Computed values

We ran OFR2 on neutral N at an interstitial site (N$_{\mathrm{i}}$) in Mg$_2$TiSn (No. 123) (32-atom cell, from the pure elements) (remark: doubtful: it includes the strain energy of another functional's geometry) and found that its defect formation enthalpy ΔH$_f$ is -2.49 eV.